Computed values

- Ge1 Pt1 Ti1 (space group P-43m): r²SCAN+rVV10 (remark: doubtful: it includes the strain energy of another functional's geometry) formation energy -0.63 eV per atom
- B2 Co3 Nb1 (space group P6/mmm): DFT-HSE06 formation energy -0.13 eV per atom
- Cs1 Fe2 Sb2 (space group I4/mmm): optB88-vdW (remark: doubtful: it includes the strain energy of another functional's geometry) formation energy -0.08 eV per atom
- CdHgZn3O5 (space group R3m): MACE-MPA-0 (machine-learned potential) formation energy -1.18 eV per atom
- Co1 Mo3 V4 (space group P4/mmm): PET-OMat-S (machine-learned potential) formation energy -0.09 eV per atom
- SnPb2STe2 (space group C2/c): PET-OMat-S (machine-learned potential) formation energy -0.39 eV per atom
- Ba1 Cu2 Rh3 (space group P6/mmm): DFT-HSE06 formation energy -0.04 eV per atom
- HfNiGe (space group P-62m): DFT-r2SCAN formation energy -0.72 eV per atom
- Bi1 In1 Ni2 (space group P4mm): PET-OMat-S (machine-learned potential) formation energy 0.14 eV per atom
- Cu2 La2 Pb1 Sn1 (space group P-6m2): DFT-r2SCAN formation energy -0.61 eV per atom
- Al1 Co1 Hg1 Rh1 (space group F-43m): DFT-PBEsol formation energy -0.14 eV per atom
- As1 Cd1 P1 (space group C2): DFT (LDA) formation energy -0.04 eV per atom
- CrRu4 (space group I4/m): DFT-r2SCAN (remark: doubtful: it includes the strain energy of another functional's geometry) formation energy 0.20 eV per atom
- Fe2AgSe2 (space group I4/mmm): DFT-PBEsol formation energy 0.01 eV per atom
- Al6 Co2 Cu1 Rh2 Ru1 (space group Pmm2): PET-OMat-S (machine-learned potential) formation energy -0.72 eV per atom
- Al1 As1 Ga1 N1 (space group Pmm2): vdW-DF-cx (remark: doubtful: it includes the strain energy of another functional's geometry) formation energy -0.48 eV per atom
- Ba1 Sc1 Sr4 (space group Amm2): PET-OMat-S (machine-learned potential) formation energy 0.21 eV per atom
- Al2 Mn1 Ni1 (space group P4/mmm): SevenNet-0 (machine-learned potential) formation energy -0.49 eV per atom
- Co1 Mn2 Si3 (space group Cmmm): AM05 (remark: not the ground state; doubtful: it includes the strain energy of another functional's geometry) formation energy -0.35 eV per atom
- TiMo2S8 (space group C2/m): DFT (LDA) (remark: doubtful: it includes the strain energy of another functional's geometry) formation energy -0.71 eV per atom
- C5 Ge3 Si4 (space group P3m1): DFT-r2SCAN formation energy 0.66 eV per atom
- As1 Ba1 Cu1 O1 Sr1 (space group P-1): DFT-HSE06 formation energy -1.51 eV per atom
- Nb6 Si1 W1 (space group Pm-3): DFT-r2SCAN formation energy -0.21 eV per atom
- Ge1 In1 Sb1 (space group Cm): TM (remark: doubtful: it includes the strain energy of another functional's geometry) formation energy 0.07 eV per atom
- Mn7Al2O6 (space group C2/m): DFT-HSE06 formation energy -1.28 eV per atom
- TiSiC2 (space group Pmc21): RPA@r²SCAN formation energy -0.15 eV per atom
- Ag3 Cu3 Sn2 (space group R3m): DFT-PBEsol formation energy 0.04 eV per atom
- As1 Ba1 F1 Hg1 (space group P4/nmm): DFT-PBEsol formation energy -1.77 eV per atom
- C22H32Se4 (space group P-1): SCAN+rVV10 (remark: doubtful: it includes the strain energy of another functional's geometry) formation energy -0.07 eV per atom
- Be3 Cd2 Te5 (space group I-4m2): DFT-PBEsol formation energy -0.31 eV per atom
- Au1 V1 (space group P4/mmm): DFT-r2SCAN formation energy 0.06 eV per atom
- Au2 Bi1 Cl6 Tl1 (space group R-3): MS-PBEl (remark: doubtful: it includes the strain energy of another functional's geometry) formation energy -0.46 eV per atom